Computed values

Crystal, System, Functional, Remark, Result
clean (10-10) surface of AlN, "Cl atom (bonded to Al, and to Al of the surface) of intact adsorbed AlMe2Cl, areal coverage of 1.08 per square nanometer", r2SCAN+rVV10, "at best metastable, as a reacted form is lower", chlorine–aluminum bond length 2.36 Å; d(Cl–Al_surf) 2.36 Å; height above the topmost non-hydrogen atom of the adsorbate-free surface 2.1 Å
bare RuAl(110), "Cl atom (bonded to Al and 2 Ru of the surface) of reacted WOCl4 (split into Cl3OW (on Al and Ru) and Cl (on Al and Ru)), coverage 1.00 per nm²", r2SCAN+rVV10, other products may be lower, d(Cl–Al_surf) 2.46 Å; shortest Cl–Ru bond length to the surface 2.47 Å; maximum Cl–Ru bond distance to the substrate 2.49 Å; height above the topmost non-hydrogen atom of the adsorbate-free surface 1.9 Å
adsorbate-free Si(100) with buckled Si-Si dimers in a p(2×2) arrangement, "Cl atom (in CH3AlCl; bonded to Al) of reacted AlMe2Cl (split into CH3AlCl (on Si) and CH3 (on Si)), areal coverage of 0.85 per square nanometer", r2SCAN+rVV10, other products may be lower, chlorine–aluminum bond length 2.13 Å; height above the topmost non-hydrogen atom of the adsorbate-free surface 3.3 Å
clean Ir(111), "Cl atom (in AlCl2; bonded to Al) of the adsorbed product of the step AlCl3 → AlCl2* + Cl*, areal coverage of 0.98 per square nanometer", r2SCAN+rVV10, the product may have lower forms, chlorine–aluminum bond length 2.09 Å; height above the topmost non-hydrogen atom of the adsorbate-free surface 3.8 Å